First-principles data

compound; symmetry; system; functional; remark; electron effective mass [electron masses]
GeSb2S2Te2; R3m, #160; +2% biaxial strain in the (0001) plane; DFT (LDA); -; 0.15
Bi2Al4O9; Pbam, #55; +2% uniaxial strain along [010]; DFT-PBE; -; 0.59
Zn2As2O7; C2/m, #12; -1.2% biaxial strain in the (010) plane; PBE+D3(BJ); -; 0.27
SrPbHf2O6; P4/mmm, #123; -; optB88-vdW; doubtful; 0.85
Pb3Zr2TiO9; Pm, #6; -; DFT-PBE; -; 0.34
Cd2BiTaO6; R-3, #148; -2% biaxial strain in the (0001) plane; LAK; -; 0.48
Bi2TaSbO8; Cm, #8; +1.5% biaxial strain in the (010) plane, other dimensions held; DFT-PBE; -; 1.03
Cd2WMoO8; P2, #3; -1.2% uniaxial strain along [001]; DFT-PBEsol; doubtful: the k-points may have missed a band edge, or a crossing of bands; 1.66
Mg2CdSn5Se8; Pm, #6; -; DFT-r2SCAN; -; 0.28
TlAgNiF4; I4mm, #107; -; DFT-PBE; doubtful; 1.56
Cd5Zn2SSe6; R3m; -; DFT-PBEsol; -; 0.07
Sr3Hf2SnO9; P4/mmm, #123; +3.6% shear strain between [110] and [001]; RPBE; -; 0.42